Calculated properties

Task: estimate the GGA-PBEsol result for Co4PtPd4 [I4/mmm, No. 139] (constrained to the Co4PtNi4 lattice).
Answer: calculated Eg 0.00 eV

Q: What does SevenNet-0 (machine-learned potential) give for Rb2LaInTe4 [P2/m, No. 10]?
A: The lowest q = 0 optical phonon frequency ν_opt (minus sign if imaginary) is 25.38 1/cm.

Task: estimate the GGA-PBEsol result for Ni2ZnSi2 [C2/m].
Answer: bulk modulus B 141 GPa

Task: estimate the optB86b-vdW result for vanadium monoarsenide (VAs) [I4_1md, No. 109].
Answer: elastic tensor component C44 96.70 GPa, Hill-averaged Poisson ratio 0.256, isotropic aggregate VP 6.290 km s⁻¹, shear sound speed (polycrystalline) 3.600 km s⁻¹ and elastic Debye temperature θD 482.9 K

Task: estimate the rVV10 result for C5H5Br5 [P2_1/c, No. 14].
Answer: lowest q = 0 optical phonon frequency ν_opt (minus sign if imaginary) 24.41 1/cm

Q: What does r2SCAN meta-GGA give for wurtzite gallium(III) arsenide (under +1.8% shear between [0001] and [1-100])?
A: The calculated Eg is 0.92 eV.
In experiments on unstrained GaAs (phase not stated), the band gap is 1.4 eV (cesiated surface).

Task: estimate the PET-OMat-S (machine-learned potential) result for CdAu5P [P4/mmm, No. 123].
Answer: lowest q = 0 optical phonon frequency ν_opt (minus sign if imaginary) 40.85 1/cm

Task: estimate the r2SCAN meta-GGA result for In3Al2Sb3As2 [Cm] (remark: doubtful: the result may have an error that comes from the set-up or the analysis).
Answer: avg. 1NN shell distance (Sb site) 2.726 angstrom

Task: estimate the GGA-PBEsol result for infinite-layer NdNiO2.
Answer: net magnetization 0.75 μB/atom

Task: estimate the GGA-PBEsol result for Cd3Zn4Te7 [Cm, No. 8] (remark: without LO-TO splitting).
Answer: highest phonon wavenumber at q = 0 (without LO–TO splitting) 186 1/cm

Task: estimate the DFT-LDA result for Zr4Cu3Ni5Sn4 [P-43m] (remark: doubtful: it includes the strain energy of another functional's geometry).
Answer: ΔEf -0.42 eV per atom

Q: What does GGA-PBEsol give for Cu5Zn4In [P4/mmm, No. 123] (under uniaxial strain of -1.6% in the [110] direction)?
A: The volume per atom is 13.0 Å³ per atom.

Task: estimate the r2SCAN meta-GGA result for Nb15Sn [Pm-3m].
Answer: volume per atom 18.2 Å³ per atom

Q: What does r2SCAN meta-GGA give for HfNi4S4 [I-42m, No. 121] ((110) plane strained biaxially by -0.5%)?
A: The volume per atom is 16.4 Å³ per atom.

Q: What does PET-OMat-S (machine-learned potential) give for Sr2Ni3ZnGa4 [P-4m2, No. 115]?
A: The elastic tensor component C44 is 24.98 GPa, the Hill-averaged Poisson ratio is 0.371, the isotropic aggregate VP is 3.953 km s⁻¹, the shear sound speed (polycrystalline) is 1.789 km s⁻¹ and the elastic Debye temperature θD is 226.3 K.

Q: What does r2SCAN meta-GGA give for AgGaS2 [R-3m] (+2.25% shear strain between [11-20] and [1-100])?
A: The reciprocal of the direction-averaged inverse hole effective mass is 0.579 m₀, the elastic strain energy is 1.112 meV atom⁻¹ and the shearing stress (τ) is 0.776 GPa.

Q: What does GGA-PBEsol give for Pt2Ni3Pb4 [P3m1, No. 156] (constrained to the Pt2Ni3Sn4 lattice)?
A: The density of states N(E) averaged over approximately EF ± 0.2 eV is 0.478 states/eV per atom, the G_Hill is 53.54 GPa, the modulus of elasticity (Hill average) is 146.0 GPa, the elastic tensor component C11 is 239.2 GPa, the elastic tensor component C12 is 161.5 GPa and the elastic tensor component C13 is 130.5 GPa.

Q: What does optB88-vdW give for V5In4 [I4/mmm, No. 139]?
A: The density of states N(E) averaged over approximately EF ± 0.2 eV is 0.644 states/eV per atom.

Task: estimate the PET-MAD-S 1.6 (machine-learned potential) result for LaAg2Al2 [I4/mmm, No. 139] (remark: doubtful: it relaxed to a cell whose proportions differ from the given one's by over 8%).
Answer: ΔEf -0.39 eV per atom

Task: estimate the GGA-PBEsol result for BaCu3O4 [Cmmm, No. 65] (+2.25% strain along the [001] axis, no transverse cell relaxation) (remark: doubtful).
Answer: net magnetization 0.05 μB/atom

Q: What does DFT-LDA give for Co4Cu3 [I4/mmm, No. 139]?
A: The net magnetization is 0.83 μB/atom.

Q: What does HSE06 hybrid DFT give for CaLu2O4 [Fd-3m] (remark: doubtful: it includes the strain energy of another functional's geometry)?
A: The ΔEf is -3.51 eV per atom.

Q: What does r2SCAN meta-GGA give for PtCuF4 [Immm, No. 71] (under uniaxial strain of -1.5% in the [100] direction)?
A: The longest Pt bond length in the first coordination shell is 1.988 angstrom and the average transverse strain is 0.330 %.

Task: estimate the r2SCAN meta-GGA result for Ga3AlBSb5 [R3m, No. 160].
Answer: density of states N(E) averaged over approximately EF ± 0.2 eV 0.030 states/eV per atom

Task: estimate the r2SCAN meta-GGA result for Ga3PAsSb [P3m1, No. 156] (ordered P3m1 structure with 8% unlike-atom pairs).
Answer: ρ 5.066 g/cm3, average nearest-neighbor distance 2.446 angstrom, lattice parameter a 4.070 angstrom and lattice parameter c 39.93 angstrom

Q: What does GGA-PBEsol give for V5B6 [Cmmm, No. 65] ((001) plane strained biaxially by -1.2%)?
A: The density of states N(E) averaged over approximately EF ± 0.4 eV is 0.364 states/eV per atom, the elastic strain energy is 5.352 meV atom⁻¹ and the mean in-plane stress (negative in compression) is -8.433 GPa.

Task: estimate the rMS-RPBEl result for Co3Zn2Sn [P-3m1, No. 164].
Answer: density of states N(E) averaged over approximately EF ± 0.2 eV 0.394 states/eV per atom

Task: estimate the GAM result for strontium aluminum niobate (Sr2AlNbO6) [P4/mmm, No. 123] (ordered P4/mmm structure with 33% unlike-atom pairs).
Answer: total energy with respect to the Fm-3m-ordered phase 48.52 meV atom⁻¹

Q: What does r2SCAN meta-GGA give for MgSc2Co [P4/mmm, No. 123]?
A: The lattice parameter a is 3.194 angstrom, the lattice parameter c is 7.773 angstrom, the ρ is 3.627 g/cm3 and the average nearest-neighbor distance is 2.838 angstrom.

Q: What does GGA-PBEsol give for Y2MnS4 [Fd-3m, No. 227]?
A: The ΔEf is -1.64 eV per atom.

Q: What does PET-MAD-S 1.6 (machine-learned potential) give for RbK2Cu3Bi2 [R-3m, No. 166] (remark: without LO-TO splitting)?
A: The highest phonon wavenumber at q = 0 (without LO–TO splitting) is 230 1/cm.

Task: estimate the EAM (force field) result for Pt3Pd4 [R3, No. 146].
Answer: lowest q = 0 optical phonon frequency ν_opt (minus sign if imaginary) 94.94 1/cm